DFT results

formula	symmetry	case	functional	remark	result
amorphous oxide with a metal composition of In:Ga:Zn = 5:1:6	-	30 In atoms, defect-free, quenched sample 7	HSE06 on r2SCAN geometries	such values missed their lab check, which had only other elements; a learned potential made the glass	all-site mean magnitude of C_Q (e²qQ/h) for ¹¹⁵In 203 MHz; average magnitude of C_Q(¹¹⁵In) for the 15 In atoms bonded to 5 O 221 MHz; average magnitude of C_Q(¹¹⁵In) for the 13 In atoms bonded to 6 O 180 MHz
cubic SrTiO3	Pm-3m	Cd on Sr's site	r2SCAN	-	nearest-neighbor Cd-O distance (charge state +2) 2.25 angstrom; Cd displacement from the ideal lattice site, charge state +2 0.36 angstrom
reaction CH3C(CH2)CH2* → tmm* + H* on Al-terminated Ni2Al3(10-11)	-	tmm: trimethylenemethane	harmonic transition-state theory on rev-vdW-DF2	this method missed its lab check on barriers	log10 kf(200 °C) in s⁻¹ 4.8; log10 kf(300 °C) in s⁻¹ 6.3; log10 kf(400 °C) in s⁻¹ 7.3; log10 of the backward rate constant in site⁻¹ s⁻¹ at 300 °C and unit coverages 1.0
HF-mediated splitting of the Hf–O bond in the HfF3-OSi(OH)3 cluster model of hafnium silicate in aqueous media	-	3 further explicit waters, etchant at 1 mol/L, an alternative to the lowest path found, a path on which the metal first binds the new group	PBE0-D3(BJ)/SMD//B3LYP-D4	this method missed its lab check; the metal has fewer neighbors than in many solids, so may react far more easily than its film; the metal may hold too few waters; ωB97M-V's barriers on metals are below measured ones; forms with a further bridge, which can be much lower, were left out	ΔG‡(25 °C, largest rise from reactants or any earlier minimum) 46.4 kJ mol⁻¹
C	No. 227	Al substitutional next to a Mg substitutional (AlC–MgC), charge 0, spin 1/2, about Cs symmetry, nucleus: C with 4 C at 1.51 to 1.55 Å, 1.51 Å from the atom with the most spin, mean of 2 alike	DD-PBE0 on HSE06 geometries	-	¹³C Fermi contact term a -7.80 MHz; ¹³C anisotropic hyperfine parameter b (A∥ = a + 2b) 1.01 MHz; site spin magnetisation (Voronoi-cell integration) 0.001 electrons
amorphous In-Ga-Zn oxide (In:Ga:Zn = 3:1:1)	-	Zn atom (bonded to 4 O; 2.68 Å from the defect) at interstitial H (charge +1; as a hydroxyl; nearest metals Ga at 2.4 Å, Zn at 2.4 Å, Zn at 2.7 Å, In at 3.0 Å and In at 3.2 Å)	r2SCAN	not checked against measurements; a learned potential made the glass; without the cell's charged background, about 0.2 eV higher per unit of positive charge; with the core hole its sign may differ	Zn 1s binding energy shift without final-state effects, relative to the Zn average in the defect-free film -0.23 eV; initial-state chemical shift of the Zn 1s XPS binding energy from the same atom's defect-free value 0.21 eV
hydroxylated anatase TiO2(001), with 4.7 terminal OH per nm²	-	intact adsorbed TiCl4, coverage 0.78 per nm²	r2SCAN on r2SCAN+rVV10 geometries	the real surface's full reconstruction is left out; a bond of the surface opens	change in vacuum level on adsorption (after minus before) -0.04 eV
Zn2SnO4 (P4122) doped with 3.1×10^21 cm^-3 Ga on Zn sites (12.5% substitution)	-	periodic array of neutral dopants, site beside 6 O, at the undoped r2SCAN lattice, site symmetry 2, no spin-orbit coupling	TASK on r2SCAN geometries	the same calculation in HSE06 missed its lab check; another form is close in energy, and other methods may prefer it	computed bandgap shift of the undoped host with the same number of added electrons and a uniform compensating background -0.104 eV; optical bandgap increase of the undoped host with as many excess electrons in a homogeneous neutralizing background 1.738 eV; optical effective mass of the undoped host with the same number of electrons added in a jellium background 0.605 m0; unscreened Drude plasma energy with the dopants replaced by jellium at the same free-electron density 2.65 eV